DFT results

S-doped a-Ti₀.₅₀Si₀.₅₀/Si contact (wide sample 10, dopant on Si site 8 in the film, next to 5 Ti + 4 Si)
functional: HSE06 + SOC
segregation energy with respect to a bulk site: -1.72 eV
change in electron Schottky barrier height: 0.018 eV

arsenic dopant replacing silicon at film site 8, next to 7 Ti and 1 Si atoms, in sample 1 of an amorphous Ti₀.₅₀Si₀.₅₀ contact to silicon
functional: r²SCAN (VASP, relaxed)
segregation energy with respect to a bulk site: -1.16 eV
change in electron Schottky barrier height: 0.009 eV
change in volume relative to the undoped structure: 2.35 Å3

P substituting for Si in atomic layer 1 of the interface between amorphous Co₀.₅₀Si₀.₅₀ and Si (site 1, coordinated by 1 Co and 3 Si, sample 2)
functional: HSE06 (our DFT code, unrelaxed, k points: 2)
segregation energy with respect to a bulk site: -0.9 eV
change in electron Schottky barrier height: -0.400 eV

Sb for Ge in plane 5 (site 3, with 2 Ge and 2 Si as neighbours) at a contact of amorphous Ti0.50(Si,Ge)0.50 on Si0.5Ge0.5, sample 22
functional: HSE06 + SOC
segregation energy with respect to a bulk site: -0.42 eV
change in electron Schottky barrier height: -0.935 eV

Sb_i in the a-Zr₀.₅₀Si₀.₅₀ layer of a contact to Si (site 2, coordination 4 Zr + 5 Si, sample 2)
functional: HSE06 + SOC
segregation energy with respect to a bulk site: -1.25 eV
change in electron Schottky barrier height: 0.05 eV

As in a void of the film (site 1, with 1 Ti, 3 Ge and 4 Si as neighbours) at a contact of amorphous Ti0.50(Si,Ge)0.50 on Si0.5Ge0.5, sample 14
functional: r²SCAN (our DFT code, on VASP's structure)
segregation energy with respect to a bulk site: 1.75 eV
change in electron Schottky barrier height: 0.014 eV

Si₀.₅Ge₀.₅/amorphous Ti₀.₅₀(Si,Ge)0.50 interface (sample 13) with B in place of Si at site 1 of layer 3 (neighboring atoms: 1 Ge and 3 Si)
functional: r²SCAN (our DFT code, on VASP's structure)
segregation energy with respect to a bulk site: -0.22 eV
change in electron Schottky barrier height: 0.240 eV

selenium dopant replacing silicon at film site 13, next to 6 Ti and 1 Si atoms, in sample 8 of an amorphous Ti₀.₅₀Si₀.₅₀ contact to silicon
functional: r²SCAN (VASP, relaxed)
segregation energy with respect to a bulk site: -2.03 eV
change in electron Schottky barrier height: 0.034 eV
change in volume relative to the undoped structure: 3.34 Å3